Simulation summary

Q: What does RPBE give for cubic AlRh (space group Pm-3m, cubic) (stretched along [110], otherwise unconstrained) (remark: not checked against measurements; in r2SCAN an instability sets in before the peak)?
A: The engineering tensile strain at peak stress is 22.5 %.

Task: estimate the r²SCAN result for ZrB2 (space group P6/mmm) (AlB2-type structure, in tension along [2-1-10], other stresses relaxed) (remark: not checked against measurements; in r2SCAN an instability sets in before the peak).
Answer: engineering tensile strain at peak stress 25 %

Task: estimate the r²SCAN result for orthorhombic NiGe (space group Pnma, orthorhombic) (MnP-type, b < a < c, uniaxial tension along [100], all other stress components relaxed) (remark: not checked against measurements).
Answer: engineering tensile strain at peak stress 24 %

Task: estimate the PBEsol result for TiSi2 (space group P6222) (C40 structure, in tension along [0001], other stresses relaxed) (remark: not checked against measurements; in r2SCAN an instability sets in before the peak).
Answer: engineering tensile strain at peak stress 20 %

Task: estimate the RPBE result for tetragonal SiO2 (space group P41212, tetragonal) (α-cristobalite structure, tension along [110] under uniaxial stress) (remark: not checked against measurements; in r2SCAN an instability sets in before the peak; the crystal gives way abruptly).
Answer: engineering tensile strain at peak stress 48.8 %

Q: What does RPBE give for ordered B-for-Al substitution (1 per 8 Al sites) in AlN (space group P63mc, hexagonal) (WZ structure, P3m1 Al7BN8 cell, charge state q = 0, tension ∥ [0001], other σij = 0) (remark: not checked against measurements; the structure may change to another form before the highest stress; earlier instabilities weren't tested)?
A: The engineering tensile strain at peak stress is 19.1 % and the relative change in theoretical tensile strength σth vs. the pure host is -20.0 %.